r2SCAN+rVV10//rev-vdW-DF2 predicts that H2O* → OH* + H* on Mo(110) precovered with 8.9 Cl/nm² (supercell area of 1.12 nm²) (remark: the same calculation in rev-vdW-DF2 missed its lab check on clean surfaces' barriers; the barrier may be too high, as the path starts above the reactants' lowest state; the layer rearranges into a higher form than its reference, and a lower one may exist; it binds differently on the clean surface) has an ETS(covered) − ETS(clean), both relative to the gas phase of 1.14 eV. RPBE ΔSCF on r2SCAN+rVV10 geometries gives an N atom (bonded to 2 C and Hf; one of 2 alike) of intact adsorbed Hf(NMe2)4 on bare NiSi(010), in the setting Pnma, whose b is the shortest axis (coverage 0.44 per nm²) (remark: not checked against measurements; the thin slab distorts; the surface is metastable, as it has a lower form; partly dissociated, with a bond stretched by over 18%) a N 1s CLS (reference: N bonded to 2 C and Hf in gaseous Hf(NMe2)4, adsorbate-free surface WF added) of -0.31 eV.